formula, system, functional, remark, stable charge with the Fermi level at the VBM of amorphous In3GaZn2O8 [e], stable charge with the Fermi level at the CBM of amorphous In3GaZn2O8 [e]
W on In's site near the interface of amorphous HfO2 on amorphous In3GaZn2O8, 3.0 Å into the amorphous In3GaZn2O8 from interface 1, HSE06, one site in one model; shallow levels aren't counted, 3, 2
"near-interfacial V_O defect with one H atom added, a-Al2O3 on a-In3GaZn2O8", "in the amorphous In3GaZn2O8, 2.6 Å away from interface 1", TASK, one site in one model; shallow levels aren't counted; the passivant doesn't stay bonded at the defect; includes a wider rearrangement of the stack; its depth differs with its charge, 3, 1